{"compound": "GaPO4", "space_group": "No. 180", "method": "MACE-MPA-0 (machine-learned potential)", "energy of formation [eV/atom]": -2.27, "measured": "GaPO4 (trigonal, P3121): formation enthalpy = -1413 kJ/mol, or -2.441 eV/atom"}
{"compound": "Hf2TaZrS8", "space_group": "P3m1", "method": "vdW-DF2", "energy of formation [eV/atom]": -1.61}
{"compound": "Pb4Sn2S3Se3", "space_group": "No. 8", "method": "PBEsol", "energy of formation [eV/atom]": -0.51}
{"compound": "Al2SSeTe", "space_group": "P1", "system": "P1 order with 62% unlike pairs", "method": "MS2", "remark": "doubtful: it includes the strain energy of another functional's geometry", "energy of formation [eV/atom]": -0.85}
{"compound": "Ti4AlC2Se", "space_group": "No. 187", "method": "RPA@r2SCAN", "energy of formation [eV/atom]": -0.93}
{"compound": "TiNbV2N4", "space_group": "No. 123", "method": "r2SCAN", "remark": "doubtful: a missing or small moment may come from starting with too little spin, or none", "energy of formation [eV/atom]": -1.35}
{"compound": "Ag2CdGeTe4", "space_group": "No. 121", "method": "PBEsol", "energy of formation [eV/atom]": -0.11}
{"compound": "Hf2VWC4", "space_group": "No. 12", "method": "LDA", "remark": "doubtful: it includes the strain energy of another functional's geometry", "energy of formation [eV/atom]": -0.61}
{"compound": "Ba3CaTa4Ir4", "space_group": "No. 107", "method": "PBEsol", "energy of formation [eV/atom]": -0.26}
{"compound": "ZrMo2Se8", "space_group": "No. 164", "method": "r2SCAN", "remark": "doubtful: it includes the strain energy of another functional's geometry", "energy of formation [eV/atom]": -0.40}
{"compound": "In3BP2As2", "space_group": "Cmm2", "method": "r2SCAN", "energy of formation [eV/atom]": -0.15}
{"compound": "CoPt6Sn", "space_group": "No. 123", "method": "r2SCAN", "energy of formation [eV/atom]": -0.24}